DFT results

ScCu3In2O6 [C2/m] was studied in PET-OMat-S (machine-learned potential), where its average volume per atom equals 13.9 Å³ per atom.